Crystal	Space group	Case	Functional	Result
CdGa2SnAs4	I-42m, No. 121	-	r²SCAN+rVV10	Wad on Zn(0001) (r²SCAN+rVV10) 0.77 J m-2; Wad/W_coh with Zn(0001) (r²SCAN+rVV10) 0.644
V6Ga2N	P-3m1, No. 164	partner: Zn(0001), face: (0 0 1)	r²SCAN+rVV10	Wad on Zn(0001) (r²SCAN+rVV10) 3.23 J m-2
CoGa2Al6	P-62m	-	r²SCAN+rVV10	Wad on Zn(0001) (r²SCAN+rVV10) 1.51 J m-2; interface energy with Zn(0001) (r2SCAN+rVV10) 0.19 J m-2; Wad/W_coh with Zn(0001) (r²SCAN+rVV10) 1.269
Ti5Te4	I4/m, No. 87	-	r²SCAN+rVV10	Wad on Zn(0001) (r²SCAN+rVV10) 0.69 J m-2
Hf6Zn6N	Fd-3m, No. 227	-	r²SCAN+rVV10	Wad on Zn(0001) (r²SCAN+rVV10) 3.15 J m-2
Co3InSn2	P6/mmm, No. 191	-	r²SCAN+rVV10	Wad on Zn(0001) (r²SCAN+rVV10) 2.56 J m-2; Wad/W_coh with Zn(0001) (r²SCAN+rVV10) 2.147
Fe5Ni	Cmmm, No. 65	-	r²SCAN+rVV10	Wad on Zn(0001) (r²SCAN+rVV10) 3.33 J m-2